Calculated properties

compound & case & functional & remark & result \\
\hline
pristine anatase TiO2(101) & etch step CHF3(g) → CHF2 (on 1 O and 1 Ti) + F (on 1 Ti) (CHF3 breaking its C-F bond), 1.16 nm² cell & HSE06-D3(BJ)//r2SCAN+rVV10 & not checked against measurements & adsorption energy E_ads prior to reaction, with negative values for exothermic adsorption -0.44 eV; reaction energy relative to the separated reactants -1.17 eV \\
bare a-HfO2 slab & etch step CH3Cl(g) → CH3 (on 1 O) + Cl (on 1 Hf) (CH3Cl breaking its C-Cl bond), 1.19 nm² cell & RPBE//r2SCAN+rVV10 & not checked against measurements; one patch of a glass that a learned potential made & adsorption energy E_ads prior to reaction, with negative values for exothermic adsorption -0.31 eV; reaction energy relative to the separated reactants -0.63 eV \\
β-Si3N4(0001) substrate with reactive-site densities of 6.0 NH2/nm² and 6.0 NH/nm² & reaction N-H* + SiH(NMe2)3 → N-SiH(NMe2)2* + HNMe2 (first ligand exchange), 1.50 nm² cell & HSE06-D3(BJ)//r2SCAN+rVV10 & not checked against measurements & E_ads of the unreacted molecule (negative = bound) -0.68 eV; ΔE_rxn from the separated reactants to the separated products -0.61 eV; ΔE_rxn from the separated reactants to the adsorbed products, prior to desorption -0.98 eV; desorption energy of the volatile product 0.37 eV \\
H-covered Si(001)-2×1, with one Ge atom just under the site & reaction Si3H8(g) + H* → SiH3* + Si2H6(g) (exchange with a surface group; the molecule's Si atom gives one of its own H atoms to the leaving group, and takes the surface's) at a surface Si atom, 2.36 nm² cell & HSE06-D3(BJ)//r2SCAN+rVV10 & not checked against measurements & E_ads of the unreacted molecule (negative = bound) -0.66 eV; ΔE_rxn from the separated reactants to the separated products -0.32 eV; ΔE_rxn from the separated reactants to the adsorbed products, prior to desorption -0.77 eV; desorption energy of the volatile product 0.45 eV \\
clean GaN(10-10), strained by +3.0% in its plane & reaction NH3(g) → NH2* + H* (dissociative adsorption; NH2 goes to the Ga atom and H to the N atom) at two bonded surface atoms (bare Ga and bare N), 1.40 nm² cell & ωB97M-V//r2SCAN+rVV10 & not checked against measurements & E_ads of the unreacted molecule (negative = bound) -1.52 eV; reaction energy from separated reactants to product -1.98 eV \\
α-cristobalite SiO2(101) with 4.9 single silanols per nm² & reaction O-TaCl4* + SiH4 → O-TaHCl3* + SiH3Cl (ligand swap with a co-reactant; following O-H* + TaCl5 → O-TaCl4* + HCl; the grafted Ta is bonded to one O and one OH of the surface), 1.63 nm² cell & ωB97M-V//r2SCAN+rVV10 & not checked against measurements & E_ads of the unreacted molecule (negative = bound) -0.30 eV; ΔE_rxn from the separated reactants to the separated products 0.54 eV; E_rxn at the most stable site found (separated products vs. separated reactants) 0.41 eV; ΔE_rxn from the separated reactants to the adsorbed products, prior to desorption 0.16 eV; desorption energy of the volatile product 0.38 eV \\
clean Ge(001) 2×1 & reaction GeH4(g) → GeH3* + H* (dissociative adsorption) at the two atoms of one dimer (bare Ge and bare Ge), 2.56 nm² cell & r2SCAN+rVV10 & not checked against measurements & E_ads of the unreacted molecule (negative = bound) -0.40 eV; reaction energy from separated reactants to product -1.64 eV \\
2×1-reconstructed Si(001), otherwise Br-terminated & reaction SiH3CH3(g) → SiH2CH3* + H* (dissociative adsorption) at the two atoms of one dimer (bare Si and bare Si), 2.36 nm² cell & rev-vdW-DF2//r2SCAN+rVV10 & not checked against measurements & E_ads of the unreacted molecule (negative = bound) -0.71 eV; reaction energy from separated reactants to product -2.22 eV \\
hydrogen-terminated 4H-SiC(000-1) surface & reaction Al(CH3)3(g) + H* → Al(CH3)2* + CH4(g) (exchange with a surface group; the two bonds swap partners) at a surface C atom, 0.98 nm² cell & HSE06-D3(BJ)//r2SCAN+rVV10 with a ωB97M-V cluster correction & not checked against measurements & binding energy of the reactant to the surface (negative if bound) -0.55 eV; ΔE_rxn (separated reactants → separated products) -0.80 eV; energy of the adsorbed products relative to the separated reactants, prior to desorption -0.98 eV; energy of desorption of the volatile reaction product 0.18 eV \\
monolayer MoS2, with one top S in 16 missing & etch step NF3(g) → F (on 2 Mo) + NF2 (near the surface, with no covalent bond to it) (NF3 breaking its N-F bond), 1.40 nm² cell & rev-vdW-DF2//r2SCAN+rVV10 & not checked against measurements & adsorption energy ΔE_ads of the unreacted species (more negative = more strongly bound) -0.18 eV \\
bare wurtzite ZnO(10-10) & ligand transfer O* + TiF4 → O-TiF3* + F*, which hands F to a top Zn atom (originally bonded to 3 O), 1.34 nm² cell & RPBE//r2SCAN+rVV10 & not checked against measurements & adsorption energy E_ads prior to reaction, with negative values for exothermic adsorption -0.74 eV \\
bare AlN(10-10) & reaction GaCl3(g) → GaCl2* + Cl* (dissociative adsorption; GaCl2 goes to the N atom and Cl to the Al atom) at two bonded surface atoms (bare Al and bare N), 1.23 nm² cell & ωB97M-V//r2SCAN+rVV10 & not checked against measurements & E_ads of the unreacted molecule (negative = bound) -4.01 eV; reaction energy from separated reactants to product -4.17 eV \\